- NaSc₃HgSb₃As (R3m, No. 160): vdW-DF-C09 (remark: doubtful: it includes the strain energy of another functional's geometry) mixing energy relative to NaSc₃HgSb₄ and NaSc₃HgAs₄ in the P-43m structure -2.529 meV/atom
- NaSc₃HgSb₂As₂ (Cmm2, No. 35): vdW-DF-C09 (remark: doubtful: it includes the strain energy of another functional's geometry) mixing energy relative to NaSc₃HgSb₄ and NaSc₃HgAs₄ in the P-43m structure -1.796 meV/atom